DFT (PBE) run on ordered Mo0.75W0.25S2, 2D slab (remark: doubtful: it includes the strain energy of another functional's geometry) finished: alloy formation energy referenced to the corresponding MoS2 and WS2 sheets = -2.192 meV/atom